First-principles data

Co₄MnS₈ (space group C2/m, #12)
functional: r2SCAN
net magnetic moment μ: 0.25 μB per atom